Computed values

Formula	Symmetry	Case	expt.	Functional	Remark	Result
CuCdAlS3	Cm	Bi_S defect	-	the study of a defect (r2SCAN, along one configuration coordinate)	-	full width at half height of the defect luminescence band at 300 K 0.28 eV; defect Huang-Rhys factor S 9.3
Sr	Pm-3m	NM calculation	Sr (fcc, Fm-3m): band gap = 0 eV (a metal, no gap)	r2SCAN+rVV10	-	calculated energy gap 0.00 eV
Ti6Ni16Si7	Fm-3m	-	-	PBEsol	-	shear modulus of elasticity 112 GPa; modulus of elasticity 287 GPa
TlBiSe2	R-3m	neutral Se vacancy	-	r2SCAN+rVV10	-	total magnetic moment change ΔM upon vacancy formation 0.00 μB
Mg2CdTe3	Cc	(0 1 0) slab	-	r2SCAN	on (010), next to Cd and Te	Ea(H2* dissociation, r2SCAN) 1.49 eV; kinetic barrier to dissociative adsorption of H2 gas with the r2SCAN meta-GGA 1.4 eV; r²SCAN co-adsorption energy of adjacent H2 fragments 1.29 eV; H2 dissociation TS energy (r2SCAN) 1.40 eV
ScInGaAlO6	Pna21	NM calculation	-	r2SCAN	-	shear modulus of elasticity 72.3 GPa; modulus of elasticity 190 GPa
Hf3ZrO	Cm	(0 0 1) slab	-	the study of adsorption in BEEF-vdW (on RPBE's structures)	-	Bayesian error estimate σ for the adsorption energy of hydrogen (BEEF-vdW) 0.08 eV
Ag8In7RhTe8Se8	C2	-	-	r2SCAN+rVV10	-	net magnetization 0.00 μ_B/atom
Tl2Ag2TiS4	I-42m	-	-	HSE06 with spin-orbit coupling	-	difference between the direct and fundamental band gaps (HSE06+SOC) 0.27 eV; HSE06 band gap reduction due to spin-orbit coupling 0.17 eV
Bi4InTe7	P-3m1	-	-	r2SCAN+rVV10	-	elongation of the equilibrium crystal shape 1; ECS flatness 2.54; fractional area of the dominant set of symmetry-equivalent faces on the Wulff polyhedron 51 %; weighted surface energy of the Wulff shape 0.29 J/m²; formation energy of a 5 nm nanoparticle -0.184 eV atom⁻¹; sphericity of the Wulff shape 0.80
HoCuAl	P-62m	-	-	r2SCAN	-	ρ 7.59 g cm⁻³; energy above the convex hull of competing phases -55 meV/atom; total DOS at the Fermi energy 0.59 per eV per atom
ZrNb3C4	R-3m	(01-15) slab	-	PBEsol	-	work function Φ 3.18 eV
Sc8PtAu2	C2/m	-	-	r2SCAN	the magnetic order is undecided	net magnetization 0.00 μ_B/atom
η-Nb3Fe3N	Fd-3m	-	-	r2SCAN	-	shear modulus of elasticity 117 GPa; modulus of elasticity 297 GPa
Lu7Nb8WC16	P-1	-	-	r2SCAN	-	enthalpy of formation -0.63 eV atom⁻¹
Bi4GeTe6S	P-3m1	-	-	r2SCAN+rVV10	-	enthalpy of formation -0.26 eV atom⁻¹
Ba8Sr8Ca7SnMo8O48	F-43m	-	-	r2SCAN	the magnetic order is undecided	maximum magnetic moment on an individual atom 0.15 μB; μ0M 0.02 T; absolute DOS spin polarization at EF 78 %
CaPd5As2	Immm	-	-	r2SCAN	-	calculated energy gap 0.00 eV
PdPtBi2	P-3m1	-	-	r2SCAN	-	enthalpy of formation -0.29 eV atom⁻¹
CdInAlO4	Cmcm	-	-	r2SCAN	-	shear modulus of elasticity 58 GPa; modulus of elasticity 155 GPa
CeMgRh	P-62m	-	-	r2SCAN	the magnetic order is undecided	net magnetization 0.33 μ_B/atom
1T-HfS2	-	-	-	optB86b-vdW	-	enthalpy of formation -1.64 eV atom⁻¹
TlAg2GaTe4	I-4	(1 0 1) slab	-	r2SCAN+rVV10	-	γ_surf 0.38 J/m²
Pd4Au	I4/m	-	-	r2SCAN	-	mean atomic volume 15.4 Å^3/atom
Nb5Se4	I4/m	(2 1 0) slab	-	r2SCAN	perhaps lowered by a distortion	γ_surf 0.70 J/m²
Sm2Co15Ga2	R-3m	(10-11) slab	-	r2SCAN	-	γ_surf 1.92 J/m²
spinel Y2CdS4	-	(1 0 0) slab, atoms: as cut, against: water	-	HSE06, as a correction to r2SCAN+rVV10	-	ionization energy (HSE06) 5.17 eV; electron affinity χ calculated with HSE06 3.07 eV
Cu2GeTeSe2	Imm2	(0 1 0) slab	-	r2SCAN+rVV10	-	γ_surf 0.50 J/m²
Ba2PrRuO6	C2/m	(1 0 0) slab	-	HSE06, as a correction to r2SCAN+rVV10	from the mean of two faces 1.0 eV apart; about 1.5 eV more on a face of like energy; 4f levels left out	ionization energy (HSE06) 4.88 eV; electron affinity χ calculated with HSE06 2.52 eV
Pb2TeS	R-3m	-	-	r2SCAN+rVV10	-	net magnetization 0.00 μ_B/atom
Mg4Ti5OsO16	P1	-	-	r2SCAN	-	ρ 4.54 g cm⁻³; energy above the convex hull of competing phases 72 meV/atom; cohesive energy 6.15 eV atom⁻¹
Cu2ZnSiSeS3	Pc	-	-	r2SCAN+rVV10	-	enthalpy of formation -0.62 eV atom⁻¹